When Zn2PbGeP4 (space group No. 82) is calculated with DFT-HSE06, the formation enthalpy is -0.14 eV/atom.
When ordered SrZn1.5Cd0.5GeSi (space group No. 5) is calculated with PET-OMAD-S (machine-learned potential), the formation enthalpy is -0.35 eV/atom.
When La2Fe3MoC4 (space group No. 21) is calculated with DFT-PBEsol, the formation enthalpy is -0.16 eV/atom.
We ran DFT-PBEsol on PbHgS2 (space group No. 164) and found that its formation enthalpy is -0.24 eV/atom.
When LiHfRhGe (space group No. 216) is calculated with DFT-PBEsol, the formation enthalpy is -0.76 eV/atom.
We ran DFT-r2SCAN on Ba2CaS3 (space group P-3m1) and found that its formation enthalpy is -2.41 eV/atom.
We ran r2SCAN+rVV10 on Sn2OH2 (space group No. 12) and found that its formation enthalpy is -0.31 eV/atom.
We ran r2SCAN-L on ordered Cd0.2Zn0.8S0.4Se0.6 (space group No. 160) and found that its formation enthalpy is -0.81 eV/atom.
When Ga4AsSb3 (space group Pmm2) is calculated with DFT-HSE06, the formation enthalpy is -0.28 eV/atom.
When Ag2Si (space group R-3m) is calculated with DFT-PBEsol, the formation enthalpy is 0.15 eV/atom.
We ran DFT (LDA) on Ca2AsPS6 (space group No. 146) and found that its formation enthalpy is -1.03 eV/atom.
When SrCaSn2O6 (space group Amm2) is calculated with PBEsol+D3(BJ), the formation enthalpy is -2.44 eV/atom.
When Ba6SSe3Te2 (space group No. 12) is calculated with vdW-DF-C09 (remark: doubtful: it includes the strain energy of another functional's geometry), the formation enthalpy is -2.16 eV/atom.
When MoPt2Cu (space group No. 123) is calculated with TPSS (remark: doubtful: it includes the strain energy of another functional's geometry), the formation enthalpy is -0.29 eV/atom.
We ran DFT-PBEsol on MgTa2S6 (space group No. 44) and found that its formation enthalpy is -0.89 eV/atom.
When Ca2Zn2AsS2Cl (space group No. 44) is calculated with WC (remark: doubtful: it relaxed to a cell whose proportions differ from the given one's by over 8%), the formation enthalpy is -1.22 eV/atom.
We ran r2SCAN+rVV10 on RuNiGaSi (space group Pmmm) and found that its formation enthalpy is -0.38 eV/atom.
We ran r2SCAN+D3(BJ)-ATM+SOC on ordered Cd0.4Hg0.4Zn0.2Te (space group No. 160) and found that its formation enthalpy is -0.39 eV/atom.
We ran r2SCAN-L on Ag2ZnSiS2Te2 (space group No. 42) and found that its formation enthalpy is -0.32 eV/atom.
We ran SCAN on AgInSnTe2Se2 (space group No. 1) (remark: doubtful: it includes the strain energy of another functional's geometry) and found that its formation enthalpy is -0.32 eV/atom.
When InGeBi (space group No. 8) is calculated with SevenNet-0 (machine-learned potential) (remark: doubtful: it relaxed to a cell whose proportions differ from the given one's by over 8%), the formation enthalpy is 0.14 eV/atom.
We ran DFT (LDA) on Sn7Ge6PbSi2 (space group Pm) and found that its formation enthalpy is 0.11 eV/atom.
When InSiCN (space group No. 156) is calculated with PET-OMAD-S (machine-learned potential), the formation enthalpy is -0.10 eV/atom.
We ran r2SCAN+D3(BJ)-ATM on GaAlS2Se (space group No. 8) (remark: doubtful: it includes the strain energy of another functional's geometry) and found that its formation enthalpy is -1.00 eV/atom.
When BaPtGa3 (space group No. 107) is calculated with PET-OMAD-S (machine-learned potential), the formation enthalpy is -0.65 eV/atom.
When Ti3PtB4 (space group No. 47) is calculated with DFT-PBEsol, the formation enthalpy is -1.05 eV/atom.
When ordered HgS0.25Se0.75 (space group No. 115) is calculated with PET-MAD-S 1.6 (machine-learned potential), the formation enthalpy is -0.25 eV/atom.
When MgCoSb (space group No. 216) is calculated with DFT (LDA), the formation enthalpy is -0.25 eV/atom.
We ran TM on MgNbRh2 (space group P4/mmm) and found that its formation enthalpy is -0.46 eV/atom.
We ran MS-PBEl on MgTiAuZn (space group F-43m) and found that its formation enthalpy is -0.40 eV/atom.
We ran MACE-MPA-0+D3(BJ) (machine-learned potential) on YPSe4 (space group P-1) and found that its formation enthalpy is -0.86 eV/atom.
When ordered Zn0.25Hg0.75S (space group No. 38) is calculated with DFT-r2SCAN, the formation enthalpy is -0.36 eV/atom.